Calculated properties

TaNb5Ru2 in I4/mmm
functional: r²SCAN
calculated E_gap: 0.00 eV

Sr3Pd4Ga2 in C2/m
functional: r²SCAN
ρλ figure of merit along the worst transport axis: 46.0 ×10⁻¹⁶ Ω m²

ZrMn4As2 in P42/mnm
functional: r²SCAN
⟨V_Bader⟩(Zr): 15.4 Å^3
⟨V_Bader⟩(Mn): 12.3 Å^3
⟨V_Bader⟩(As): 20.1 Å^3

ZnSnSi2O6 in C2/c
functional: r²SCAN
B: 66.9 GPa